Simulation summary

Tl2O3 (Ia-3) was studied in revPBE+D3, where its formation energy equals -0.6 eV/atom. Experiment gives it a formation enthalpy of -390 kJ/mol (298 K).
Within AM05, NbPt₃ (#11) is found to have a formation energy of -0.7 eV/atom.
filled skutterudite CeFe₄P₁₂ was studied in RPBE, where its formation energy equals -0.6 eV/atom.
Within B3LYP, vysotskite (PdS) (P42/m) is found to have a formation energy of -0.5 eV/atom. When it is measured, the formation enthalpy is -0.389 eV/atom.